Calculated properties

With r²SCAN, we obtain for monoclinic Cd3Zn2Te4Se (space group Cm) a formation energy of -0.6 eV per atom.

With r²SCAN, we obtain for a Bi-on-Mg substitution in rhombohedral MgCd3S2Se2 (space group R3m) (sublattice concentration 1/4) a lattice constant a of 4.253 Å, a lattice constant c of 41.44 Å, a mean distance from the doped site to its 4 nearest neighbours of 2.856 Å and a change in volume per atom of 2.401 %.

With PET-OMat-S+D3(BJ) (machine-learned potential), we obtain for a neutral Ag vacancy (site 9 of 9) in Ag9BS6 (space group P1) (32-atom cell, from the pure elements) a formation energy of 0.1 eV.

Calculations on an Au-on-Ni substitution (6-fold site) in hexagonal Ni2Mo3O8 (space group P63mc) (sublattice concentration 1/4) with TM (remark: doubtful: the moment doesn't fit the electron count, so bands are partly filled on this k-mesh) yield a net spin moment of the cell of 5.878 μB and a largest spin moment on one atom of 1.588 μB.

Calculations on cubic MgHfNiZn (space group F-43m) with BEEF-vdW yield a density of states within about 0.4 eV of the Fermi level of 0.552 states/eV per atom.

With MS2, we obtain for tetragonal VRu2Si (space group P42/mmc) a net magnetic moment of 0.2 μB per atom.

With mBEEF, we obtain for K2HSBr (space group P21/m) (remark: doubtful: it includes the strain energy of another functional's geometry) a formation energy of -1.4 eV per atom.

Calculations on a (11-20) slab of trigonal Zn4SSe3 (space group P3m1) (5.9 Å thick) with HSE06 yield an electron affinity of 3.2 eV.

With r²SCAN, we obtain for a (110) film of ZrTiCu (about 9 Å thick) a density of states within about 0.2 eV of the Fermi level of 1.276 states/eV per atom.

Calculations on Ti4AuAsN2 (space group P-6m2) with r²SCAN+D3(BJ)-ATM yield a density of states within about 0.2 eV of the Fermi level of 0.421 states/eV per atom.

Calculations on an As-on-Si substitution (site 2 of 5) in hexagonal GeSi5 (space group P-6m2) (sublattice concentration 1/40) with r²SCAN (remark: doubtful: the moment doesn't fit the electron count, so bands are partly filled on this k-mesh) yield a net spin moment of the cell of 0.742 μB and a largest spin moment on one atom of 0.033 μB.

Calculations on a neutral Zn-on-Ge antisite (4-fold site) in Ba2ZnGa4Ge3 (space group P-4m2) (30-atom cell, from the pure elements) with MS-PBEl (remark: doubtful: it includes the strain energy of another functional's geometry) yield a formation energy of 0.0 eV.